{"compound": "monoclinic InBi2SbTe6", "space_group": "Cm, No. 8", "system": "isolated sheet, 2 layers", "method": "PBE+D3(BJ)", "cleaving energy [J/m²]": 0.46}
{"compound": "trigonal bismuth telluride iodide (BiTeI)", "space_group": "P3m1, No. 156", "system": "isolated sheet, 3 layers", "method": "r2SCAN+D3(BJ)", "cleaving energy [J/m²]": 0.27}
{"compound": "InGaTe2", "space_group": "P63mc", "system": "sheet, 1 layer", "method": "SevenNet-0+D3(BJ) (machine-learned potential)", "cleaving energy [J/m²]": 0.31}
{"compound": "monoclinic ordered Sn0.5Ge0.5Se2", "space_group": "P2/m, No. 10", "system": "isolated sheet, 2 layers", "method": "r2SCAN+D3(BJ)", "cleaving energy [J/m²]": 0.32}